First-principles data

At the HSE06 level, Ba5Bi2OS [P4/mmm, tetragonal] shows a calculated min. direct gap of 1.037 eV.
At the r2SCAN level, KCd2InTeSe3 [Cm, monoclinic] shows a ΔHf of -0.8 eV per atom.
At the SevenNet-l3i5 (machine-learned potential) level, LaNaOTe [P4/nmm, tetragonal] (using the LaNaOSe cell parameters) shows a lowest ω_opt(Γ) (< 0 if imaginary) of 69.51 1/cm.
According to HLE17, HfSnO4 [C2/c, monoclinic] (+0.75% isotropic strain within the (100) plane) has a calculated min. direct gap of 3.682 eV.
According to SevenNet-l3i5+D3(BJ) (machine-learned potential), Rb2AgNbO4 [I-42m, tetragonal] has an average volume per atom of 21 Å³/atom.
At the r2SCAN+rVV10 level, Sn2PbGeSe2Te2 [Pm, monoclinic] shows a direction-averaged hole mass mh (harmonic mean) of 0.379 m_0 and a highest Gamma-point phonon wavenumber of the calculated cell of 194.0 1/cm.
At the AM05 level, A15 Nb3In (at p = 3 GPa) shows a DOS within ~0.2 eV of EF of 1.520 states/eV per atom.
At the r2SCAN level, ordered Si0.5Sn0.5 [P-4m2, tetragonal] shows a DOS within ~0.2 eV of EF of 0.031 states/eV per atom.